DFT (PBEsol) run on A15 Nb3Ga, (210) face finished: surface energy = 2.22 J/m²